Q: What does DFT-r2SCAN give for TaNbMoCr [No. 216]?
A: The modulus of the Cr atomic spin moment with SO coupling is 1.45 Bohr magnetons.